{"formula": "bare InP(110)", "case": "reaction SiH3(NiPr2) → SiH3* + NiPr2* (dissociative adsorption), 1.47 nm² cell", "xc": "r2SCAN+rVV10", "ZPE contribution to the surface reaction barrier Ea, referenced to the adsorbed reactant [eV]": -0.03, "zero-point correction to ETS, with the separated reactants as the zero of energy [eV]": -0.02, "change in zero-point energy on adsorption, before reaction [eV]": 0.02, "zero-point energy correction to the reaction energy from the separated reactants to the product [eV]": -0.04}